First-principles data

Within r2SCAN molecular dynamics, one impact of a neutral 25 eV Xe atom on monoclinic HfO2(-111) after fluorination to a coverage of 18.3 F/nm² (normal incidence aimed 1.14 Å from F and 1.30 Å from Hf, these being 1.0 Å above and 0.5 Å below the top respectively, slab at 0 K) (remark: one trajectory, not a mean) is found to have a largest depth attained by Xe along the inward normal from the uppermost host atom (negative above it) of -0.68 angstrom, a smallest projectile–F internuclear distance during the collision of 2.11 angstrom, a smallest projectile–Hf internuclear distance during the collision of 2.18 angstrom and a smallest projectile–O internuclear distance during the collision of 2.44 angstrom.
the amorphous phase of Ti36Al24O40 (quenched from the melt) was studied in r2SCAN on PBEsol geometries (remark: its elements have begun to separate, so it may depend on the cell's size; not fully relaxed; a learned potential made the glass), where its estimated proportion of the projected density of states (PDOS) at E_F due to Ti equals 91 %, its estimated proportion of the projected density of states (PDOS) at E_F due to Al equals 3 % and its estimated proportion of the projected density of states (PDOS) at E_F due to O equals 6 %.
The band of the bend of OH bonded to Si (the lower in wavenumber of 2 such; one mode per cell) at the reacting site after the step Al-O-H* + Hf(NMe2)4 → Al-O-Hf(NMe2)3* + HNMe2 (earlier: AlMe3 monomer binds at O-H and loses Me as CH4, then H2O replaces the grafted group's Me with OH, releasing CH4 (twice)) on (101) surface of α-cristobalite SiO2 with 4.9 Q³ silanols/nm² (1.6 nm² per periodic cell) was studied in r2SCAN+rVV10 (remark: not checked against measurements; the product may have lower forms), where its IR intensity per cell with the field normal to the surface equals 13 km/mol.
An O atom (bonded to 3 Ga; 3.55 Å from the defect) at interstitial H (charge -1; as a hydroxyl; nearest metals Ga at 2.4 Å, Ga at 2.4 Å, Ga at 2.6 Å, Ga at 2.6 Å and Ga at 2.6 Å) in amorphous Ga2O3 was studied in DFT (r2SCAN) (remark: not checked against measurements; a learned potential made the glass; metals trap two of the electrons; includes a lasting rearrangement of the glass; without the cell's charged background, about 0.2 eV higher per unit of positive charge; with the core hole its sign may differ), where its initial-state contribution to the O 1s binding energy shift from the average over O atoms in the defect-free film equals -0.45 eV and its ΔE_B(O 1s, initial state) with respect to the same site in the defect-free cell equals 0.35 eV.
Within DD-PBE0 on HSE06 geometries, Au on Si's site in 4H-SiC (P63mc) (4H polytype, charge +1, spin 1, on the hexagonal site of Si, about Cs symmetry, nucleus: Si with 4 C at 1.86 to 1.88 Å, 1.86 Å from the atom with the most spin, mean of 2 alike) (remark: the ground state is unsure; the isotropic part lacks core polarization) is found to have a ²⁹Si Fermi contact term of 7.03 MHz and an A_dip(²⁹Si) (A∥ = A_iso + 2A_dip) of -0.23 MHz.
Within DFT (r2SCAN), an O atom (bonded to 4 Ga; to 3 Ga without the defect; 2.53 Å from the defect) at an O vacancy with one H 2.4 Å away (charge -1; as H on metal; the missing O was bonded to 3 Ga; the metals nearest to the vacant site are Ga at 1.5 Å, Ga at 1.7 Å, Ga at 2.1 Å, Ga at 3.1 Å and Zn at 3.4 Å) in amorphous Ga-Zn oxide (Ga:Zn = 5:1) (remark: such values missed their lab check; a learned potential made the glass; metals trap two of the electrons) is found to have a C_Q(¹⁷O) of 1.62 MHz and a quadrupole asymmetry parameter η of 0.85.
Within r2SCAN on r2SCAN+rVV10 geometries, a C atom (in C4H12N2Zr; bonded to 3 H and N; one of 4 alike) of the adsorbed product of the step O-H* + O-Zr(NMe2)3* → (O)2Zr(NMe2)2* + HNMe2 (earlier: Zr(NMe2)4 binds at O-H and loses NMe2 as HNMe2) on (0001)-oriented hexagonal La2O3 with a hydroxylated surface carrying 10.0 OH sites per nm² (coverage 0.83 × 10¹⁴ cm⁻²) (remark: one of several forms of this termination; the surface is metastable, as it has a lower form; the product may have lower forms) is found to have a Bader atomic charge q(C) in the electronic ground state of 0.37 e and a spread of the C 1s initial-state shifts across like atoms (highest minus lowest) of 0.10 eV.
Within DFT (r2SCAN), TiO2 (P42/mnm) (rutile-type structure, in tension along [100], other stresses relaxed) is found to have an ε_trans (⊥ load, ⊥ [010]) at ε_axial = +1% of -0.1 %.
Within r2SCAN ΔSCF on r2SCAN+rVV10 geometries, a surface Ta atom (bonded to 10 Ta, and to S of the adsorbate; 0.1 Å above the adsorbate-free surface's top heavy atom; one of 2 alike) beside intact adsorbed EtSH on bare Ta(110) (coverage 0.81 per nm²) (remark: its lab check passed, but had no case like this; at best metastable, as a reacted form is lower) is found to have a Ta 4f7/2 BE (vs. E_F, one-point calibration to experiment) of 21.95 eV, a Ta 4f7/2 CLS relative to the substrate component of 0.38 eV, a Ta 4f7/2 core-level shift excluding final-state screening, relative to the same line of the substrate of 0.46 eV and a relaxation contribution to the Ta 4f7/2 chemical shift with respect to the substrate peak of -0.08 eV.
Within harmonic transition-state theory on optB88-vdW//rev-vdW-DF2, SiHCl2* → SiCl2* + H* on Si-terminated HfSi(210) (b < c < a) (remark: the same calculation in rev-vdW-DF2 missed its lab check on barriers) is found to have a log10(k_1/s⁻¹), forward step, T = 200 °C of 6.2, a log10(k_1/s⁻¹), forward step, T = 300 °C of 7.4, a log10(k_1/s⁻¹), forward step, T = 400 °C of 8.3 and a log10 k_b (s⁻¹ per site, unit coverages) at 300 °C of 9.2.
a perfect crystal of fcc Ir (0 K tension perpendicular to (112), fixed in-plane lattice, zero shear, smallest oriented cell, no slip possible) was studied in DFT (r2SCAN), where its average transverse stress at the stress maximum along the load axis, positive in tension equals 24.0 GPa.
A surface N atom (bonded to 4 Ta, and to B of the adsorbate; 0.2 Å above the adsorbate-free surface's top heavy atom) beside intact adsorbed BCl3 on clean, distorted cubic TaN(100) surface (coverage 0.65 × 10¹⁴ cm⁻²) was studied in PBEsol ΔSCF on r2SCAN+rVV10 geometries (remark: its lab check passed, but had no case like this; the thin slab distorts; the surface is metastable, as it has a lower form; the slab is probably too thin, so it may be 0.4 eV off; a bond of the surface opens), where its N 1s BE (vs. E_F, one-point calibration to experiment) equals 398.40 eV and its N 1s CLS relative to the substrate component equals -0.23 eV.
Within rev-vdW-DF2, Al(CH3)2Cp adsorbed on Al-terminated Ni2Al3(10-11) (remark: this method missed its lab check; an adsorbate's ring lies on the surface, and has nearly left its metal) is found to have a formation energy (against Al(CH3)2Cp(g)) of -1.86 eV and an energy of formation from Al(s), CH4(g) and H2(g) of 5.18 eV.
Within rev-vdW-DF2, HMe-amd on Al/Ru-terminated RuAl(110) (HMe-amd: N,N'-dimethylacetamidine) is found to have a ΔZPE of adsorption of 0.06 eV, a Bader charge on the adsorbate (net) of -0.59 e, a ΔΦ_ads at an area of 1.01 nm² per adsorbate of -1.22 eV and a wavenumber of the stiffest harmonic adsorbate mode of 3337 cm-1.
the wet-etch step in which HF2⁻(aq) cleaves the Si-Si bond of SiH3-SiH3 (cluster model of Si) (no additional explicit waters, 1 M etchant, associative pathway) was studied in PBE0-D3(BJ)/SMD//B3LYP-D4 (remark: this method missed its lab check; with so few waters the separated reactants lie too high, so the etchant seems too reactive), where its complexation free energy at 25 °C (reactant complex minus separated reactants) equals 27.6 kJ/mol, its free energy of the Si–F bond-forming transition state TS1 relative to the isolated reactants at 25 °C equals 72.8 kJ/mol, its Gibbs free energy change for forming the intermediate adduct from the separated reactants at 25 °C equals 50.3 kJ/mol, its ΔG(TS2) vs. separated reactants (Si-Si breaks, H transfer, 25 °C) equals 75.7 kJ/mol and its G_rel of the product complex (25 °C, reference: infinitely separated reactants) equals -63.6 kJ/mol.
Within HSE06 on r2SCAN geometries, a Ga atom (bonded to 4 O; 3.30 Å from the defect) at interstitial H (charge +1; as a hydroxyl; nearest metals Zn at 2.3 Å, Ga at 2.4 Å, Zn at 2.8 Å, Ga at 3.0 Å and Ga at 3.1 Å) in gallium zinc oxide (amorphous, 2 Ga per 1 Zn) (remark: such values missed their lab check; a learned potential made the glass; the sign means little, as η is near 1) is found to have a ⁷¹Ga quadrupole coupling C_Q (eQV_zz/h) of 10.3 MHz.
Within optB88-vdW//rev-vdW-DF2, SiHI2 adsorbed on Si-terminated tetragonal MoSi2(112) precovered with 4.0 N(CH3)2 per nm² (slab cell with a surface area of 1.24 nm²) (remark: the same calculation in rev-vdW-DF2 missed its lab check on clean surfaces; the surface itself rearranges; an adsorbed state may be short-lived) is found to have a weakening of adsorption relative to the clean surface (positive if weaker) of 1.14 eV.
Within LAK on r2SCAN geometries, an O atom (bonded to 1 In and 3 Ga at 1.87 to 2.65 Å) in indium gallium oxide (amorphous, 1 In per 5 Ga) (quenched, defect-free, sample ID 3) (remark: such values missed their lab check; a learned potential made the glass) is found to have a C_Q(¹⁷O) of 2.76 MHz.
The band of the antisymmetric Si-N stretch of NH bonded to two Si (mixed with the bend of OH bonded to Si; one mode per cell) at the reacting site after the step O-H* + HfCl4 → O-HfCl3* + HCl on β-Si3N4(0001) with surface densities of 6.0 nm⁻² for OH and 6.0 nm⁻² for NH (1.5 nm² per periodic cell) was studied in HSE06-D3(BJ) (remark: not checked against measurements; the product may have lower forms), where its IR intensity per cell with the field normal to the surface equals 5.2 km/mol.
Within r2SCAN+rVV10, a substrate-free HfO2 film with a thickness of 6 cation layers, cut parallel to the (111) plane of the polar Pca21 crystal (P ∥ c, 1 × (OH⁻ at +P, H⁺ at −P), 2 Gd_Hf + 1 V_O per 45 Å² cell, dopants mid-film) (remark: not checked against measurements; the doped film is only metastable; sensitive to the arrangement of H; the k-mesh can miss a band edge; 4f levels left out) is found to have an ionisation energy of the positively polarised face of 6.53 eV, an IE of the P⁻ face of 5.93 eV, an E_vac − E_CBM at the positive polar face of 2.14 eV, an EA of the negatively polarized surface of 1.55 eV and a theoretical energy band gap (counting any surface states) of 4.38 eV.
An As atom (bonded to 3 Ga at 2.42 to 2.46 Å; 0.0 Å from the defect's centre; 0.7 Å into the GaAs from the interface) at an As dangling bond (backed by three Ga) (charge -1; 0.7 Å into the GaAs from the interface) in a stack of HfO2 on GaAs(110) was studied in r2SCAN ΔSCF on HSE06 geometries (remark: atoms' shifts narrowly missed their lab check; one small model of the interface), where its As 3d CLS vs. the same atom with the defect absent equals -1.26 eV.
The ligand transfer F* + TiCl4 → Cl* + TiFCl3, which hands Cl to the added Zn atom (originally bonded to 5 F) on ZnF2(110) slab with one more ZnF2 unit (1.65 nm² slab cell) was studied in r2SCAN+rVV10 (remark: this method missed its lab check on barriers; a higher saddle may lie on the way; a lower path may exist; the saddle may be that of another motion), where its activation barrier relative to the adsorbed state equals 0.56 eV, its TS energy relative to separated reactants equals -1.20 eV and its E_a,rev (from the adsorbed products) equals 0.07 eV.
Within rev-vdW-DF2, the band of the antisymmetric Si-C stretch of CH3 bonded to Si (mixed with the Al-O stretch of OH bonded to two Al; rock of CH3 bonded to Si; 2 modes per cell) at the reacting site before the step O-SiMe3* + ZnEt2 → O-ZnEt* + SiMe3Et (earlier: SiMe3(NMe2) binds at O-H and loses NMe2 as HNMe2) on hydroxylated alpha-Al2O3 (0001) carrying 15.3 × 10¹⁴ bridging OH/cm² (1.4 nm² per periodic cell) (remark: such values missed their lab check in r2SCAN+rVV10) is found to have a harmonic band position averaged over modes with intensities as weights of 648 cm-1.
Within LAK on r2SCAN geometries, an O atom (bonded to 2 Ga and 2 Zn; 2.53 Å from the defect) at interstitial H (charge +1; as a hydroxyl; nearest metals Ga at 2.4 Å, Ga at 2.4 Å, Zn at 2.6 Å, Zn at 2.7 Å and In at 2.8 Å) in amorphous multicomponent oxide with In, Ga and Zn cations in a mole ratio of 1:2:1 (remark: such values missed their lab check; a learned potential made the glass; the sign means little, as η is near 1) is found to have a C_Q(¹⁷O) of 1.23 MHz.
Within LAK ΔSCF on r2SCAN geometries, an O atom (bonded to 1 Si at 1.66 Å and 3 W at 2.12 to 2.34 Å; 2.8 Å from the defect's centre; 1.5 Å outside the electrode's outer plane) at interstitial O (1.2 Å outside the electrode's outer plane) in a stack of W(110)/a-SiO2/W(110) (+1.8 O/nm²) (remark: atoms' shifts narrowly missed their lab check; one small model of the interface; the stack has a lower, rebuilt form; the oxide's binding energies are probably too high) is found to have a Fermi-level-referenced O 1s binding energy (calibrated with one measured line) of 531.89 eV.
Within transition-state theory with Eckart tunneling on PW6B95-D3(BJ)//ωB97X-D3(BJ), the homogeneous gas-phase protolytic reaction between ReF6 and N2H4 producing Re(NH2NH)F5 and HF (remark: the same calculation in ωB97M-V missed its lab check on rates; strong spin-orbit coupling is left out) is found to have a log₁₀ of the rate coefficient in cm³ molecule⁻¹ s⁻¹ at 100 °C in the high-pressure limit of -16.4, a log₁₀ of the rate coefficient in cm³ molecule⁻¹ s⁻¹ at 200 °C in the high-pressure limit of -16.2, a log₁₀ of the rate coefficient in cm³ molecule⁻¹ s⁻¹ at 300 °C in the high-pressure limit of -16.0 and a log₁₀ of the rate coefficient in cm³ molecule⁻¹ s⁻¹ at 400 °C in the high-pressure limit of -15.8.
Within DFT (PBEsol), a perfect crystal of hcp Ru (0 K tension perpendicular to (10-13), fixed in-plane lattice, zero shear, smallest oriented cell, no slip possible) (remark: not checked against measurements) is found to have a theoretical tensile strength (peak normal stress) of 42.8 GPa.
Vacancy-mediated migration of germanium in MoC (P-6m2, #187) (occupying the Mo lattice site, associated with a missing Mo atom) was studied in DFT (r2SCAN), where its net atomic charge of Ge from Bader analysis, lowest-energy state equals 1.32 e, its Ge magnetic moment in the lowest-energy configuration equals 0 μ_B, its relaxation volume in the lowest-energy state equals 2.1 Å^3 and its shortest Ge–C interatomic distance in the most stable configuration equals 1.88 angstrom.
Within ωB97X-D3(BJ), the saddle point for the gas-phase GeH2F2 + HF → GeHF3 + H2 protonolysis reaction (singlet PES) is found to have a Ge···H separation in the bond undergoing cleavage of 1.78 angstrom, a Mayer bond order (MBO) of the Ge–H bond being broken of 0.46, a H···F separation in the bond undergoing cleavage of 1.24 angstrom, a Mayer bond order (MBO) of the H–F bond being broken of 0.33, a distance between the Ge and F atoms of the bond being made of 1.98 angstrom and a MBO of the forming Ge–F bond of 0.51.
The beryllium-lithium pair (Be(Al)–Li(Al)) in AlN (charge -1, spin 1, about C1 symmetry, nucleus: Al with 4 N at 1.88 to 1.89 Å, 1.89 Å from the atom with the most spin) was studied in hybrid DFT (HSE06) (remark: the isotropic part lacks core polarization), where its ²⁷Al principal hyperfine constant A_ii (smallest in magnitude) equals -13.7 MHz, its intermediate-magnitude principal component of A(²⁷Al) equals -15.3 MHz and its largest-magnitude principal component of A(²⁷Al) equals -15.7 MHz.
NaCl (Fm-3m, #225) (under uniaxial tension along [111], all other stress components relaxed) was studied in DFT (r2SCAN), where its stored elastic energy at 15% elongation equals 56.3 meV per atom, its stored elastic energy at 17.5% elongation equals 76.1 meV per atom and its stored elastic energy at 20% elongation equals 98.8 meV per atom.
Within ωB97M-V//ωB97X-D3(BJ), an intermediate in the gas-phase formation of Zr(CH3)3F and Al(CH3)2F from Zr(CH3)2F2 and Al(CH3)3 via ligand exchange (total spin 0, having both the existing and the new bonds) (remark: not checked against measurements) is found to have a ΔH_298 with respect to the isolated reactants of -80.0 kJ/mol.